compound  space group  case  theory  remark  result  measured
ST12 Ge  -  -  PBE  -  shear modulus (Hill average) 41.90 GPa; Young's modulus (Hill average) 98.95 GPa; energy relative to the diamond structure 141.1 meV/atom; Poisson's ratio (Hill average) 0.181; Vickers hardness (empirical estimate) 6.327 GPa  Ge (Fd-3m): shear modulus = 52 GPa (300 K), Young's modulus = 138 GPa, Poisson's ratio = 0.28, microindentation hardness = 7.644 GPa
trigonal ordered InTe0.5Se0.25S0.25  P3m1  -  PBE+D3(BJ)  -  shear modulus (Hill average) 13.46 GPa; Young's modulus (Hill average) 34.59 GPa; elastic constant C11 56.41 GPa; elastic constant C12 19.32 GPa; elastic constant C13 16.27 GPa; elastic constant C33 33.32 GPa  -
tetragonal Cu4 Ni1 Zn5  P4/mmm  -  PET-OMat-S (machine-learned potential)  -  shear modulus (Hill average) 38.87 GPa; Young's modulus (Hill average) 105.0 GPa; elastic constant C11 168.3 GPa; elastic constant C12 74.12 GPa; elastic constant C13 110.6 GPa; elastic constant C33 129.0 GPa  -
cubic Cd2 Pt1  Fm-3m  -  MACE-MPA-0 (machine-learned potential)  -  shear modulus (Hill average) 14.23 GPa; Young's modulus (Hill average) 40.20 GPa; elastic constant C11 92.26 GPa; elastic constant C12 68.78 GPa; elastic constant C44 16.18 GPa  -
rhombohedral ordered Hg0.5Zn0.5S  R3m  -  Stillinger-Weber (force field)  -  shear modulus (Hill average) 28.25 GPa; Young's modulus (Hill average) 76.45 GPa; elastic constant C11 131.5 GPa; elastic constant C12 66.23 GPa; elastic constant C13 63.92 GPa; elastic constant C33 130.1 GPa  -
rhombohedral As1 Cd2 I1  R3m  on the lattice of Cd2AsBr  SevenNet-l3i5+D3(BJ) (machine-learned potential)  -  shear modulus (Hill average) 4.37 GPa; Young's modulus (Hill average) 12.62 GPa; elastic constant C11 60.45 GPa; elastic constant C12 44.71 GPa; elastic constant C13 23.41 GPa; elastic constant C33 50.14 GPa  -
monoclinic C1 Si7  Pm  -  PET-OMat-S (machine-learned potential)  -  shear modulus (Hill average) 64.03 GPa; Young's modulus (Hill average) 157.9 GPa  -
cubic N1 Sc1  Fm-3m  on the lattice of TbN  PBE  -  shear modulus (Hill average) 50.29 GPa; Young's modulus (Hill average) 116.2 GPa; elastic constant C11 68.08 GPa; elastic constant C12 50.12 GPa; elastic constant C44 127.8 GPa  -
CuAu-type In0.5Ga0.5P  -  -  MACE-MPA-0 (machine-learned potential)  -  shear modulus (Hill average) 36.21 GPa; Young's modulus (Hill average) 93.48 GPa; elastic constant C11 126.9 GPa; elastic constant C12 38.44 GPa; elastic constant C13 57.81 GPa; elastic constant C33 108.5 GPa  -
wurtzite HgS  P63mc  -  PET-OMAD-S (machine-learned potential)  -  shear modulus (Hill average) 13.29 GPa; Young's modulus (Hill average) 37.07 GPa; elastic constant C11 76.41 GPa; elastic constant C12 53.05 GPa; elastic constant C13 43.31 GPa; elastic constant C33 92.43 GPa  -
ScSiGeNbO8  I-4m2  -  SevenNet-l3i5 (machine-learned potential)  -  shear modulus (Hill average) 85.12 GPa; Young's modulus (Hill average) 224.9 GPa; elastic constant C11 348.5 GPa; elastic constant C12 98.34 GPa; elastic constant C13 145.7 GPa; elastic constant C33 429.4 GPa  -
rhombohedral Cu3 O2 Tl1  R-3m  -  SevenNet-l3i5 (machine-learned potential)  -  shear modulus (Hill average) 7.83 GPa; Young's modulus (Hill average) 22.38 GPa; elastic constant C11 65.58 GPa; elastic constant C12 48.02 GPa; elastic constant C13 43.04 GPa; elastic constant C33 74.67 GPa  -
rhombohedral ordered Ga0.75Al0.25As0.5Sb0.5  R3m  -  MACE-MPA-0 (machine-learned potential)  -  shear modulus (Hill average) 26.16 GPa; Young's modulus (Hill average) 67.27 GPa; elastic constant C11 91.92 GPa; elastic constant C12 33.74 GPa; elastic constant C13 28.42 GPa; elastic constant C33 106.9 GPa  -
monoclinic Pd1 Pt3 Si4  Pm  -  PET-OMAD-S (machine-learned potential)  -  shear modulus (Hill average) 64.67 GPa; Young's modulus (Hill average) 173.1 GPa  -
orthorhombic In3 P2 Sb1  Imm2  -  MACE-MPA-0 (machine-learned potential)  -  shear modulus (Hill average) 22.40 GPa; Young's modulus (Hill average) 59.26 GPa; Poisson's ratio (Hill average) 0.323; Vickers hardness (empirical estimate) 3.382 GPa; longitudinal speed of sound in a polycrystal 4.138 km/s; transverse speed of sound in a polycrystal 2.117 km/s  -
cubic Cd1 Cl8 Li6  Fm-3m  -  MACE-MPA-0 (machine-learned potential)  -  shear modulus (Hill average) 17.86 GPa; Young's modulus (Hill average) 45.17 GPa; elastic constant C11 49.66 GPa; elastic constant C12 23.07 GPa; elastic constant C44 21.77 GPa; Poisson's ratio (Hill average) 0.264  -
InGaAsBi  Pmm2  -  LDA  -  shear modulus (Hill average) 24.09 GPa; Young's modulus (Hill average) 62.55 GPa  -
trigonal As1 Ba1 Nb1 O6  P312  -  MACE-MPA-0 (machine-learned potential)  -  shear modulus (Hill average) 38.27 GPa; Young's modulus (Hill average) 100.5 GPa; elastic constant C11 190.1 GPa; elastic constant C12 94.96 GPa; elastic constant C13 42.48 GPa; elastic constant C33 112.8 GPa  -
hexagonal N2 W1  P63/mmc  -  PBEsol  -  shear modulus (Hill average) 239.0 GPa; Young's modulus (Hill average) 592.9 GPa; elastic constant C11 608.5 GPa; elastic constant C12 197.7 GPa; elastic constant C13 222.8 GPa  -
orthorhombic O3 Pb1 Sn1  Cmcm  on the lattice of PbGeO3  MACE-MPA-0+D3(BJ) (machine-learned potential)  -  shear modulus (Hill average) 69.96 GPa; Young's modulus (Hill average) 188.2 GPa; Poisson's ratio (Hill average) 0.345; longitudinal speed of sound in a polycrystal 5.462 km/s; transverse speed of sound in a polycrystal 2.658 km/s; elastic Debye temperature 382.7 K  -
Ag3Ga5  Amm2  -  PET-OMat-S (machine-learned potential)  -  shear modulus (Hill average) 7.47 GPa; Young's modulus (Hill average) 21.46 GPa; Poisson's ratio (Hill average) 0.436; longitudinal speed of sound in a polycrystal 2.932 km/s; transverse speed of sound in a polycrystal 0.984 km/s; elastic Debye temperature 127.0 K  -
cristobalite-like BPO4  -  -  PET-OMAD-S (machine-learned potential)  -  shear modulus (Hill average) 59.75 GPa; Young's modulus (Hill average) 131.9 GPa; elastic constant C11 143.8 GPa; elastic constant C12 -38.52 GPa; elastic constant C13 41.99 GPa; elastic constant C33 153.8 GPa  -
tetragonal Li2 Nb1 O6 V1  P4/m  -  SevenNet-l3i5 (machine-learned potential)  -  shear modulus (Hill average) 85.88 GPa; Young's modulus (Hill average) 214.3 GPa; elastic constant C11 216.6 GPa; elastic constant C12 102.2 GPa; elastic constant C13 61.75 GPa; elastic constant C33 419.3 GPa  -
rhombohedral C5 Hf1 W4  R-3m  -  PET-OMat-S (machine-learned potential)  -  shear modulus (Hill average) 145.6 GPa; Young's modulus (Hill average) 378.2 GPa; elastic constant C11 464.6 GPa; elastic constant C12 214.6 GPa; elastic constant C13 243.0 GPa; elastic constant C33 485.5 GPa  -
rocksalt AlP  -  -  GFN1-xTB (tight binding)  -  shear modulus (Hill average) 39.66 GPa; Young's modulus (Hill average) 103.4 GPa; elastic constant C11 159.8 GPa; elastic constant C12 51.45 GPa; elastic constant C44 32.12 GPa  -
monoclinic ordered Ge0.5Si4.5C2  Cm  -  PET-MAD-S 1.6 (machine-learned potential)  -  shear modulus (Hill average) 90.92 GPa; Young's modulus (Hill average) 222.1 GPa; Poisson's ratio (Hill average) 0.222; Vickers hardness (empirical estimate) 13.73 GPa; longitudinal speed of sound in a polycrystal 8.957 km/s; transverse speed of sound in a polycrystal 5.357 km/s  -
hexagonal Ge2 Pd6 Si1  P-6  -  PET-OMat-S (machine-learned potential)  -  shear modulus (Hill average) 30.92 GPa; Young's modulus (Hill average) 86.62 GPa; elastic constant C11 178.9 GPa; elastic constant C12 121.5 GPa; elastic constant C13 139.6 GPa; elastic constant C33 149.1 GPa  -
NaCu3HfSe4  P-43m  -  MACE-MPA-0 (machine-learned potential)  -  shear modulus (Hill average) 12.48 GPa; Young's modulus (Hill average) 34.06 GPa; elastic constant C11 68.36 GPa; elastic constant C12 28.70 GPa; elastic constant C44 9.07 GPa; Poisson's ratio (Hill average) 0.365  -
tetragonal Ga1 Nb1 O4  I-4m2  -  MACE-MPA-0 (machine-learned potential)  -  shear modulus (Hill average) 46.65 GPa; Young's modulus (Hill average) 127.9 GPa; elastic constant C11 261.1 GPa; elastic constant C12 140.1 GPa; elastic constant C13 128.2 GPa; elastic constant C33 193.7 GPa  -
cubic AlN  F-43m  -  TPSS  -  shear modulus (Hill average) 121.2 GPa; Young's modulus (Hill average) 302.7 GPa; elastic constant C11 287.9 GPa; elastic constant C12 157.1 GPa; elastic constant C44 183.0 GPa  AlN (P63mc): shear modulus = 131 GPa; AlN (hexagonal, P63mc): Young's modulus = 330 GPa
monoclinic ordered HgSe0.4Te0.6  Cm  -  MACE-MPA-0+D3(BJ) (machine-learned potential)  -  shear modulus (Hill average) 11.94 GPa; Young's modulus (Hill average) 32.58 GPa  -
monoclinic ordered ZrNiGe0.5Si1.5  Pm  -  SevenNet-l3i5 (machine-learned potential)  doubtful: it relaxed to a cell whose proportions differ from the given one's by over 8%  shear modulus (Hill average) 38.70 GPa; Young's modulus (Hill average) 105.4 GPa  -